Calculated properties

Calculations on interstitial O in amorphous InGaZnO4 of low density (5.24 g/cm³) (at a site where it rests at charge 0 as a peroxide ion, with O bonded to In at 2.14 Å, In at 2.15 Å, and O bonded to Zn at 2.04 Å, In at 2.28 Å) with HSE06 (relaxed in HSE06) (remark: a learned potential made the glass; not checked against measurements, and a related check on crystals missed; one site in one model; includes a lasting rearrangement of the glass) yield an effective correlation energy U of -0.81 eV. With DFT-HSE06, we obtain for hydrogen interstitial near the interface of nitrided SiO2 on polar 4H-SiC surfaces (3.5 Å into the amorphous SiO2 from interface 1, the Si face, (0001), of 4H-SiC against nitrided SiO2, bonded to 1 O at charge +1, bonded to 1 Si at charge -1) (remark: one site in one model; its depth differs with its charge; this method missed its lab check) an effective correlation energy U (charge 0) of -1.37 eV.